With HISS, we obtain for an O vacancy with added H near the interface of orthorhombic Hf0.5Zr0.5O2(100) on amorphous SiO2 (0.3 Å into the orthorhombic Hf0.5Zr0.5O2 from interface 1) (remark: one site in one model; a metastable level in HSE06; the same calculation in HSE06 missed its lab check) a trap level Et(+1/0) referenced to EV of orthorhombic Hf0.5Zr0.5O2 of 5.59 eV.